DFT results

ordered HgSn0.5Ge0.5As2 [I-4] by r2SCAN+rVV10 -> volume 26.5 Å³/atom